Computed values

Compound, Symmetry, System, Functional, Remark, Result
In2GaAsSb2, Imm2, -, PBE, doubtful, Debye temperature ΘD from the average sound velocity 218.1 K
GaAl2PAs2, P3m1, "(11-20) surface, 5.9 Å film", PBE, -, conduction band minimum below the vacuum level 4.83 eV